Calculated properties

compound, space group, case, theory, remark, result, observed
CaRhAlSi2, I-4m2, -, LAK, -, atomic volume 17 A^3/atom, -
Ba1 Cl3 S3 Sr2 Tl3, Cm, -, DFT (PBEsol), -, lowest zone-center optical phonon frequency (negative if imaginary) 43.84 cm-1; ε_∞ (isotropic average) 4.647; orientationally averaged refractive index in the long-wavelength limit 2.156, -
ordered CuAl0.5Ga0.5Te2, I-4, -, PBEsol+U, -, atomic volume 27 A^3/atom, -
KAlSeTe, I212121, "+3.6% uniaxial strain along [010], other dimensions held", r2SCAN meta-GGA, -, static k value 10, -
Bi1 Cs1 S2, R3m, -, r2SCAN meta-GGA, -, ε_∞ (isotropic average) 6.942; orientationally averaged refractive index in the long-wavelength limit 2.635, -
Ca2 S2 Se2 Sn1, Pbam, -, r2SCAN meta-GGA, -, maximum phonon frequency at Γ (simulation cell) 299.3 cm-1; mixing energy relative to Ca2SnS4 and Ca2SnSe4 in the Pbam structure -25.36 meV per atom, -
wurtz-stannite Cu2CdSiSe4, -, "uniaxial [010] strain of +3%, laterally clamped", HSE06 hybrid DFT, -, theoretical energy gap 1.5 eV, -
Al4 Co5 Ge1, P4/mmm, -, DFT (PBEsol), -, DOS within ~0.2 eV of E_F 0.521 states/eV per atom; spin polarization ratio near the Fermi energy 26.70 %; VRH shear modulus G 97.24 GPa; Young's modulus (Voigt–Reuss–Hill average) 249.6 GPa; elastic constant C11 289.4 GPa; elastic constant C12 142.2 GPa, -
ordered Sc0.25In0.25Al0.5N, R-3m, -, AM05, -, atomic volume 10 A^3/atom, -
Ge1 Sr1 Te2, R-3m, -, HSE06 hybrid DFT, -, theoretical E_g^dir 2.165 eV; directionally averaged hole effective mass (harmonic mean) 0.546 mₑ, -
Mo1 Se2, P42/mnm, -, r2SCAN meta-GGA, -, mass density 6.552 g/cm3; average nearest-neighbor distance 2.502 angstrom; unit cell dimension a 6.159 angstrom; c 3.392 angstrom; avg. NN distance at the Se site (3 neighbors) 2.509 angstrom, Mo1 Se2 (P63/mmc): density = 6.9 g/cm³
bct In, -, "(100) biaxial strain, ε = +1.5%", PET-OMat-S (machine-learned potential), -, total energy per atom referenced to zero strain 2.450 meV per atom; mean in-plane stress σ_∥ (positive = tensile) 0.895 GPa, -
Cd3 Mg4 S6 Se1, R3m, -, r2SCAN meta-GGA, -, lowest zone-center optical phonon frequency (negative if imaginary) 26.29 cm-1; ε_∞ (isotropic average) 4.490; orientationally averaged refractive index in the long-wavelength limit 2.119; birefringence n_∥ − n_⊥ relative to the optic axis -0.011, -
Ga1 Ti3, Pm-3m, -, r2SCAN-L, -, DOS within ~0.2 eV of E_F 1.000 states/eV per atom, -
S3 Sb2, P21/c, "under biaxial strain of +1.6% in the (010) plane, other dimensions fixed", r2SCAN+D3(BJ), -, average nearest-neighbor distance 2.468 angstrom; shortest bond length from Sb to its first coordination sphere 2.439 angstrom; maximum first-shell bond length around antimony 2.523 angstrom, -
AgAu2InSb2, P-4m2, -, r2SCAN meta-GGA, -, unit cell dimension a 4.650 angstrom; c 6.613 angstrom; mass density 9.987 g/cm3; average nearest-neighbor distance 2.851 angstrom, -
Cs1 Na2 Nb1 O4, I-42m, "(001) biaxial strain, ε = -3%", DFT (PBEsol), -, total energy per atom referenced to zero strain 9.354 meV per atom; mean in-plane stress σ_∥ (positive = tensile) -2.698 GPa, -
Ag1 Au2 Zn1, C2/m, -, DFT (PBEsol), -, lowest zone-center optical phonon frequency (negative if imaginary) 68.89 cm-1, -
Cu2 Zr3, I4/mmm, -, DFT (PBEsol), -, atomic volume 18 A^3/atom, -
Al1 Cd2 Li1 S4, I-42m, -, DFT (PBEsol), -, elastic constant C13 46.11 GPa; elastic constant C33 64.68 GPa; elastic constant C44 29.00 GPa; Poisson's ratio ν_H in the Hill approximation 0.337; isotropic aggregate V_P 4.627 km s⁻¹; polycrystalline shear wave velocity 2.293 km s⁻¹, -
Cr2 Nb1 W1, Fm-3m, at the lattice parameters of VWCr2, DFT-LDA, -, lowest zone-center optical phonon frequency (negative if imaginary) 241.7 cm-1, -
Hf2 Rh1 Ru1, Fm-3m, -, HSE06 hybrid DFT, -, DOS within ~0.2 eV of E_F 0.633 states/eV per atom; Fermi velocity averaged over the Fermi surface 4.871 10⁵ m/s, -
Br1 I2 La1, Cmcm, -, DFT-LDA, -, m_e* 2.72 mₑ, -
Ga1 In2 Se2 Te1, P3m1, +1.6% uniaxial deformation along [11-20], HSE06+D3(BJ), -, theoretical E_g^dir 0.710 eV, -
Ba1 Cu1 Sn1, P4/nmm, -, WC, -, theoretical energy gap 0.0 eV, -
Be1 S1 Te3 Zn3, Cm, -, DFT (PBEsol), -, lowest zone-center optical phonon frequency (negative if imaginary) 65.57 cm-1; ε_∞ (isotropic average) 8.155; orientationally averaged refractive index in the long-wavelength limit 2.856, -
Mo1 Nb2 Ta1, Immm, at the lattice parameters of HfNb2Mo, AM05, -, theoretical energy gap 0.0 eV, -
KIrS2, R3m, "+3% uniaxial strain along [0001], other dimensions held", DFT (PBEsol), without LO-TO splitting, top zone-centre optical mode 339 cm-1, -
ordered Ta0.5Nb0.5PtS3Se, Cm, "(001) biaxial strain, ε = -3%", r2SCAN+D3(BJ), -, atomic volume 19 A^3/atom, -
P3 Rb1, I4/mcm, -, DFT (PBEsol), doubtful, ε_∞ (isotropic average) 5.832; orientationally averaged refractive index in the long-wavelength limit 2.415, -
Ag6 Al1 Cd1, P-6m2, -, DFT (PBEsol), -, "lowest zone-center optical phonon frequency (negative if imaginary) 53.83 cm-1; phonon resistivity ρ_ph perpendicular to c at T = 300 K 6.285 μΩ·cm; ρ_c (phonon-limited, 300 K) 4.314 μΩ·cm; λ_ep 0.268; 300 K electron mean free path 20.67 nm", -
C49 HfGe2, -, "(001) biaxial strain, ε = -1.5%", HISS, -, DOS within ~0.2 eV of E_F 0.248 states/eV per atom; total energy per atom referenced to zero strain 5.668 meV per atom; mean in-plane stress σ_∥ (positive = tensile) -3.442 GPa, -